First-principles data

Pb2ZrSnO6 [P4/mmm]; GGA-PBE (remark: doubtful); directionally averaged hole effective mass (harmonic mean): 1.648 mₑ
GeSi4C5 [R3m]; r²SCAN; computed minimum direct band gap: 3.095 eV
Rb2Mg8YLuSb8 [C2/m], -1% biaxial strain in the (001) plane; revPBE (remark: doubtful: the gap is so narrow that the bands may be inverted); conduction-band effective mass: 0.26 mₑ
Sn2ZnTe3 [P-3m1]; r²SCAN; average volume per atom: 29 Å^3/atom
YSc4InN6 [C2/m]; SevenNet-0 (machine-learned potential); average volume per atom: 12 Å^3/atom
trigonal Ta4CN [P312], +0.8% biaxial strain in the (11-20) plane; GGA-PBEsol; average DOS within approximately ±0.4 eV of the Fermi level: 0.325 states/eV per atom; energy difference ΔE with respect to the unstrained lattice: 2.465 meV/atom; average in-plane stress (tensile positive): 3.857 GPa
rhombohedral ZnTlGaO4 [R3m]; SevenNet-l3i5+D3(BJ) (machine-learned potential); modulus of rigidity (Hill average): 42.35 GPa; Young's modulus (Voigt–Reuss–Hill average): 116.0 GPa; C11: 198.8 GPa; C12: 120.5 GPa; C13: 117.7 GPa; C33: 219.8 GPa
trigonal Ga2NAs [P3m1], -0.5% biaxial strain in the (10-10) plane; PBE+D3; average DOS within approximately ±0.2 eV of the Fermi level: 0.142 states/eV per atom; energy difference ΔE with respect to the unstrained lattice: 0.448 meV/atom; average in-plane stress (tensile positive): -0.902 GPa
trigonal CoAg [P-3m1]; EAM (force field); average volume per atom: 14 Å^3/atom
HgZnSTe [R3m]; MACE-MPA-0 (machine-learned potential); C44: 12.05 GPa; polycrystalline Poisson's ratio ν (Hill average): 0.355; longitudinal sound velocity vl (polycrystalline): 2.926 km s⁻¹; vt (polycrystal): 1.389 km s⁻¹; Debye temperature from elastic constants: 152.7 K
monoclinic In3AuSn [Cm], -2.4% biaxial strain in the (001) plane; GGA-PBEsol; unit-cell parameter a: 21.63 Å; cell length b: 3.413 Å; lattice constant c: 3.201 Å; D_calc: 9.279 g/cm³; mean distance to the closest neighbouring atom: 2.983 Å; shortest Sn nearest-neighbour distance: 3.088 Å
monoclinic GeSiO4 [P21], -1% biaxial strain in the (001) plane; GGA-PBEsol; d_max from Ge to its first coordination shell: 1.756 Å; lattice strain Δd/d0 of the (001) planes: 0.115 %
tetragonal K2TaNbO6 [P4mm], +1.5% uniaxial strain along [100]; GW (G0W0@PBE); computed minimum direct band gap: 3.462 eV
monoclinic Y2ScInN4 [C2/m], +2% biaxial strain in the (100) plane; HSE; computed electronic band gap: 1.9 eV
trigonal HfZr3Se8 [P-3m1], +1.6% biaxial strain in the (0001) plane; PBE+D3(BJ); lattice strain Δd/d0 of the (0001) planes: -0.649 %
monoclinic Pt4GeSi3 [Pm]; LDA; ⟨d⟩ from the Pt site to its 10 NNs: 2.669 Å